We ran PET-OMat-S (machine-learned potential) on Nb5Cr (Cmmm, orthorhombic) (under 15 GPa) and found that its lowest optical phonon frequency at Γ (imaginary shown as negative) is 129.9 cm-1. When Cs4AuCuAs2 (C2/m, monoclinic) (+0.75% uniaxial deformation along [100]) is calculated with r2SCAN (remark: doubtful), the static k value is 12. We ran HSE06 on Sn3Si5GeC3 (Cm, monoclinic) and found that its computed band gap is 0.3 eV. When Mg2Ga2Se5 (P-3m1, trigonal) is calculated with TASK, the electron band mass is 0.20 mₑ. We ran PBE0-1/3 on BaB2ZrS3O3 (P1, triclinic) (remark: without LO-TO splitting) and found that its highest Γ-point phonon frequency is 1278 cm-1. We ran r2SCAN on HfInSe (P4/nmm, tetragonal) and found that its volume per atom is 21 Å³/atom. We ran PBEsol on La2Ag2SiZn (P3m1, trigonal) and found that its volume per atom is 23 Å³/atom. When GaSb3Se4Te2 (R3m) (+1.6% biaxial strain in the (0001) plane) is calculated with rVV10 (remark: without LO-TO splitting), the highest Γ-point phonon frequency is 178 cm-1.